{"formula": "hexagonal Si3N4 (silicon nitride)", "sg": "P6_3/m", "case": "β-Si3N4 type, [10-11] tension, other stress components relaxed", "xc": "DFT-r2SCAN", "interatomic distance of the most elongated Si-N neighbor pair at 12.5% strain in tension [Å]": 1.833, "interatomic distance of the most elongated Si-N neighbor pair at 15% strain in tension [Å]": 1.865, "interatomic distance of the most elongated Si-N neighbor pair at 17.5% strain in tension [Å]": 1.903, "interatomic distance of the most elongated Si-N neighbor pair at 20% strain in tension [Å]": 1.949, "interatomic distance of the most elongated Si-N neighbor pair at 22.5% strain in tension [Å]": 2.005, "interatomic distance of the most elongated Si-N neighbor pair at 24% strain in tension [Å]": 2.075}